Simulation summary

Crystal & System & Theory & Remark & Energy of the transition state less that on the clean surface, both relative to the gas [eV] \\
\hline
the reaction CH3CH2OH* → CH3CHOH* + H* on Ru(0001) precovered with 2.5 acac per nm² & 1.59 nm² cell, acac: acetylacetonate & optB88-vdW//rev-vdW-DF2 & the same calculation in rev-vdW-DF2 missed its lab check on clean surfaces' barriers; the clean surface's cell may differ in width & 0.03 \\
the reaction Mo(acac)3* → Mo(acac)2* + acac* on Mo(110) precovered with 9.1 H per nm² & 1.75 nm² cell, acac: acetylacetonate & rev-vdW-DF2 & this method missed its lab check on clean surfaces' barriers; it binds differently on the clean surface & 0.78 \\
splitting of surface-bound CH₃CH(CH₃)OH into surface-bound CH₃CH(CH₃)O and H on the rhodium (111) surface already carrying 1.9 cyclopentadienyl ligands per square nanometer & 1.57 nm² cell & optB88-vdW//rev-vdW-DF2 & the same calculation in rev-vdW-DF2 missed its lab check on clean surfaces' barriers; the clean surface's cell may differ in width & -0.12 \\
CH₃OH(ads) → CH₂OH(ads) + H(ads) on Ir(111) with 1.9 nm⁻² of preadsorbed hexafluoroacetylacetonate & 1.61 nm² cell, hfac: hexafluoroacetylacetonate & optB88-vdW//rev-vdW-DF2 & the same calculation in rev-vdW-DF2 missed its lab check on clean surfaces' barriers; the clean surface's cell may differ in width & -0.05 \\
surface reaction CH₂C(CH₂)N(ad) → CH₂CN(ad) + CH₂(ad) on Si-terminated NiSi₂(111) after deposition of 15.6 Si atoms/nm² & 1.15 nm² cell & RPBE//rev-vdW-DF2 & the surface itself rearranges; the barrier may be too low, as DFT didn't follow the whole path & 0.34 \\
the reaction SiH4* → SiH3* + H* on Si-terminated tetragonal MoSi2(112) precovered with 9.7 CO per nm² & 1.24 nm² cell & RPBE//rev-vdW-DF2 & the layer has a lower arrangement that the search missed; the surface itself rearranges; may include a further rebuilding of the surface; it binds differently on the clean surface; the top lies below the separated reactants or products & 0.98 \\
SiH₃CH₃* → CH₃* + SiH₃* on C54-TiSi₂(111) (Si-terminated) with 5.9 I/nm² preadsorbed & 1.36 nm² cell & rev-vdW-DF2 & this method missed its lab check on clean surfaces' barriers; the layer has a lower arrangement that the search missed; DFT didn't follow the whole path; it binds differently on the clean surface & 0.87 \\
reaction Ni(CH2CHCH2)2* → Ni(CH2CHCH2)* + CH2CHCH2* on Ni-terminated δ-Ni2Si(100) (axes b < a < c) precovered with 6.7 CH3 per nm² & 1.05 nm² cell & optB88-vdW//rev-vdW-DF2 & the same calculation in rev-vdW-DF2 missed its lab check on clean surfaces' barriers; the layer rearranges into a higher form than its reference, and a lower one may exist; DFT didn't follow the whole path; it binds differently on the clean surface & 3.50 \\
dissociation of adsorbed SiH₄ into adsorbed SiH₃ and H on the Br-covered, Si-terminated NbSi₂(101̄2) surface (6.5 Br nm⁻²) & 1.53 nm² cell & RPBE//rev-vdW-DF2 & the surface itself rearranges; it binds differently on the clean surface & 1.39 \\